DFT results

compound, symmetry, system, theory, result
trigonal scandium oxysulfide (Sc₂O₂S), "P3̄m1, No. 164", -, TM, hole mass (harmonic mean over directions) 0.755 m_e
rock-salt CsF, Fm-3m, "+2.25% biaxial strain in the (001) plane, other dimensions held", DFT-PBEsol, "hole mass (harmonic mean over directions) 1.850 m_e; energy relative to the unstrained cell 4.524 meV/atom; mean in-plane stress, positive in tension 1.182 GPa"